First-principles data

We ran DFT-r2SCAN on Li5Pt2Si in P-4m2 and found that its electronic density of states at the Fermi level N(EF) is 0.27 per eV per atom.

When Tm4Zn5Ge6 in Cmc21 is calculated with DFT-r2SCAN, the electronic density of states at the Fermi level N(EF) is 0.072 per eV per atom.

When ScCu4 in I4/m is calculated with DFT-r2SCAN, the electronic density of states at the Fermi level N(EF) is 0.30 per eV per atom.

We ran DFT-r2SCAN on Ta₂Mn₃Co in R3̄m and found that its electronic density of states at the Fermi level N(EF) is 0.46 per eV per atom.

We ran DFT-r2SCAN on Mn2AsP in Pmmn and found that its electronic density of states at the Fermi level N(EF) is 0.45 per eV per atom.

When Sc₃NiSn₂ in Pnma is calculated with DFT-r2SCAN, the electronic density of states at the Fermi level N(EF) is 0.40 per eV per atom.

When Ni₃IrGe₂ in Pmc2₁ is calculated with DFT-r2SCAN, the electronic density of states at the Fermi level N(EF) is 0.30 per eV per atom.

We ran DFT-r2SCAN on Nb₂Ir₉Cu in P4/mmm and found that its electronic density of states at the Fermi level N(EF) is 0.72 per eV per atom.

We ran DFT-r2SCAN on Ag₃Sb₄F₂₄ in I4̄3d and found that its electronic density of states at the Fermi level N(EF) is 0.38 per eV per atom.

When NbSbTe4 in Cmc21 is calculated with r²SCAN+rVV10, the electronic density of states at the Fermi level N(EF) is 0.22 per eV per atom.

When LaFe₃Al₂ in P6/mmm is calculated with DFT-r2SCAN, the electronic density of states at the Fermi level N(EF) is 0.47 per eV per atom.

We ran DFT-r2SCAN on LaCoSi3 in I4mm and found that its electronic density of states at the Fermi level N(EF) is 0.37 per eV per atom.

When CoTa₄Te₄ in Pbam is calculated with r²SCAN+rVV10, the electronic density of states at the Fermi level N(EF) is 0.39 per eV per atom.

When SrCoGa₄ in Pmma is calculated with DFT-r2SCAN, the electronic density of states at the Fermi level N(EF) is 0.33 per eV per atom.

We ran DFT-r2SCAN on Sc₇Zr₂ in Cmcm and found that its electronic density of states at the Fermi level N(EF) is 1.05 per eV per atom.

We ran DFT-r2SCAN on Sc₂RhAs₂ in P6₃/mmc and found that its electronic density of states at the Fermi level N(EF) is 0.25 per eV per atom.